DFT results

Task: estimate the r2SCAN+rVV10 result for the band of the O-H stretch of hydrogen-bonded OH bonded to Si (the lower in wavenumber of 2 such; one mode per cell) at the reacting site before the step (O)2Hf(NEtMe)2* + H2O → (O)2Hf(NEtMe)(OH)* + HNEtMe (earlier: Hf(NEtMe)4 binds at O-H and loses NEtMe as HNEtMe, then the grafted group loses NEtMe as HNEtMe to another O-H) on amorphous SiO2 with a surface OH density of 4.1 nm⁻² (cell area 1.5 nm²) (remark: such values missed their lab check in r2SCAN+rVV10; one small patch, and a learned potential made the glass).
Answer: harmonic frequency 3482 cm-1 and harmonic wavenumber with deuterium substituted for hydrogen 2540 cm-1